crystal & space group & case & theory & result \\
\hline
Be2SSe & I-42d & - & HSE06 hybrid DFT & calculated band gap 3.69 eV \\
Ta$_{5}$Ti$_{2}$ & R$\bar{3}$m & under uniaxial strain of +2% in the [11$\bar{2}$0] direction, other dimensions fixed & r2SCAN meta-GGA & density of states within about 0.2 eV of the Fermi level 1.614 states/eV per atom; energy relative to the unstrained cell 4.809 meV/atom; uniaxial stress, positive in tension 4.514 GPa \\
cubic quadruple perovskite Mn$_{7}$SrO$_{12}$ & - & (001)-plane biaxial strain: -2% & r2SCAN meta-GGA & density 5.551 g/cm³; mean distance to the nearest neighbour 1.961 Å; shortest distance from Sr to its first shell of neighbours 2.620 Å; longest distance from Sr to its first shell of neighbours 2.695 Å; strain normal to the (001) plane 1.991 % \\
LaLuO3 & P3m1 & - & MACE-MPA-0 (machine-learned potential) & volume 14.7 Å³ per atom \\